Al7N3P3As (No. 44), constrained to the Ga7N3P3As lattice
functional: r²SCAN
mean nearest-neighbour distance: 2.161 Å
first-shell ⟨d⟩ at the Al site: 2.197 Å

gamma-tellurium dioxide (No. 19), strained +2.25% in shear between [010] and [100]
functional: GLLB-SC
hole effective mass (harmonic mean over directions): 3.832 m₀

FeGa5 (No. 140)
functional: HSE12
theoretical E_gap: 0.00 eV

Sr2ScNbO6 (No. 127)
functional: r²SCAN
atomic volume: 13.3 A^3/atom

Ba2ScC4 (No. 139)
functional: r²SCAN
heat of formation: 1.29 eV/atom

NaAgZnSnS4 (No. 82), biaxially strained by +2% in the (100) plane
functional: HSE
theoretical E_gap: 2.03 eV

RhAgPtNiAl4 (No. 47)
functional: PBEsol+DMFT
largest paramagnetic-state d-shell local moment at long times: 0.044 μ_B
largest equal-time local magnetic moment of any d shell: 1.077 μ_B
quasiparticle mass renormalisation: 1.070

Sc6Fe3Zn3BC2 (No. 12)
functional: N12
remark: doubtful: it includes the strain energy of another functional's geometry
heat of formation: -0.33 eV/atom